{"compound": "polar orthorhombic HfO₂ (Pca21) with clustered Ce dopants on 12.5% of the cation sites", "system": "stress-free, Hf28Ce4O64 cell", "method": "r²SCAN+rVV10", "average Born effective charge of Ce [e]": 5.49, "average Born effective charge of Hf [e]": 5.27, "average Born effective charge of O [e]": -2.65}
{"compound": "ZrO₂:Ce (Pca2₁, Ce on 9.38% of cation sites)", "system": "stress-free, one quasi-random Zr29Ce3O64 cell", "method": "r²SCAN+rVV10", "average Born effective charge of Ce [e]": 5.55, "average Born effective charge of Zr [e]": 5.42, "average Born effective charge of O [e]": -2.72}
{"compound": "P42/nmc HfO₂ with 6.25 cation% Ce layered plane by plane into adjacent cation planes normal to the polar phase's b-axis", "system": "stress-free, Hf30Ce2O64 cell", "method": "r²SCAN+rVV10", "average Born effective charge of Ce [e]": 5.32, "average Born effective charge of Hf [e]": 5.31, "average Born effective charge of O [e]": -2.66}
{"compound": "Hf₀.₅Zr₀.₅O₂:Ce (Pca2₁, Ce on 6.25% of cation sites)", "system": "(111) film at -1% biaxial strain, one quasi-random Hf15Zr15Ce2O64 cell", "method": "r²SCAN+rVV10", "average Born effective charge of Ce [e]": 5.52, "average Born effective charge of Hf [e]": 5.28, "average Born effective charge of Zr [e]": 5.37, "average Born effective charge of O [e]": -2.67}
{"compound": "monoclinic (P21/c) HfO2 with Ce on 12.5% of the cation sites", "system": "stress-free, one quasi-random Hf28Ce4O64 cell", "method": "r²SCAN+rVV10", "average Born effective charge of Ce [e]": 5.47, "average Born effective charge of Hf [e]": 5.20, "average Born effective charge of O [e]": -2.62}